formula & space group & theory & result \\
\hline
Co-Zn-Ga compound Co₂ZnGa & P4/mmm & r2SCAN meta-GGA & mean Bader charge on cobalt atoms -0.21 e; mean Bader charge on zinc atoms 0.16 e; mean Bader charge on gallium atoms 0.26 e \\
Nb2Si & P-62m & r2SCAN meta-GGA & mean Bader charge on niobium atoms 0.67 e; mean Bader charge on silicon atoms -1.35 e \\
RbCaPS₄ & P2₁/m & r2SCAN+rVV10 & mean Bader charge on rubidium atoms 0.84 e; mean Bader charge on calcium atoms 1.55 e; mean Bader charge on phosphorus atoms 1.62 e; mean Bader charge on sulfur atoms -1.00 e \\
NiPu2ZrS5 & Cmc21 & r2SCAN meta-GGA & mean Bader charge on nickel atoms 0.24 e; mean Bader charge on plutonium atoms 1.75 e; mean Bader charge on zirconium atoms 2.02 e; mean Bader charge on sulfur atoms -1.15 e \\
CoPtTaO6 & P42nm & r2SCAN+U & mean Bader charge on cobalt atoms 1.59 e; mean Bader charge on platinum atoms 1.71 e; mean Bader charge on tantalum atoms 3.04 e; mean Bader charge on oxygen atoms -1.06 e \\
C₁₀H₁₀N₂O & P1̄ & r2SCAN+rVV10 & mean Bader charge on carbon atoms 0.19 e; mean Bader charge on hydrogen atoms 0.10 e; mean Bader charge on oxygen atoms -1.24 e; mean Bader charge on nitrogen atoms -0.86 e \\
MgSb2Se4 & C2/m & r2SCAN+rVV10 & mean Bader charge on magnesium atoms 1.67 e; mean Bader charge on antimony atoms 1.02 e; mean Bader charge on selenium atoms -0.93 e \\
gadolinium bismuth oxide Gd₃BiO₇ & P1̄ & r2SCAN meta-GGA & mean Bader charge on gadolinium atoms 2.18 e; mean Bader charge on bismuth atoms 2.60 e; mean Bader charge on oxygen atoms -1.30 e \\